HF with trifluoroacetic acid, 200 °C, 3000 Pa
functional: B3LYP-D3(BJ)
remark: the pressure is the additive's, beside 1,000 Pa of HF
helper-assisted transition-state energy on nitride: -0.45 eV
saddle-point energy on oxide with the helper molecule: 0.26 eV

HF with O=C(O)C1(F)CC1 at 200 °C and 10000 Pa
functional: our DFT code (PBE-D3)
remark: the pressure is the additive's, beside 1,000 Pa of HF
helper-assisted transition-state energy on nitride: -0.57 eV
share of the nitride etch rate (ER) from the helper molecule: 0.96
decimal logarithm of the rate of nitride etching in nm per minute: 0.73
log₁₀ of the selectivity S for nitride: 4.93

HF with O=C(O)C(Cl)Cl at 235 °C and 15000 Pa
functional: B3LYP-D3(BJ)
remark: the pressure is the additive's, beside 1,000 Pa of HF
helper-assisted transition-state energy on nitride: -0.43 eV
saddle-point energy on oxide with the helper molecule: 0.23 eV

HF with O=C(O)C(Cl)(Cl)Cl, 220 °C, 1500 Pa
functional: B3LYP-D3(BJ)
remark: the pressure is the additive's, beside 1,000 Pa of HF
helper-assisted transition-state energy on nitride: -0.45 eV
saddle-point energy on oxide with the helper molecule: 0.22 eV

HF with O=C(O)C(F)Cl, 230 °C, 5000 Pa
functional: PySCF (B3LYP, small basis)
remark: the pressure is the additive's, beside 1,000 Pa of HF
helper-assisted transition-state energy on nitride: -0.38 eV
share of the nitride etch rate (ER) from the helper molecule: 0.67
saddle-point energy on oxide with the helper molecule: 0.04 eV
log₁₀ of the selectivity S for nitride: 2.41

HF with O=C(O)C(F)(F)C(F)(F)F, 180 °C, 3000 Pa
functional: PySCF (B3LYP, small basis)
remark: the pressure is the additive's, beside 1,000 Pa of HF
helper-assisted transition-state energy on nitride: -0.46 eV
share of the nitride etch rate (ER) from the helper molecule: 0.95
saddle-point energy on oxide with the helper molecule: 0.11 eV
log₁₀ of the selectivity S for nitride: 3.95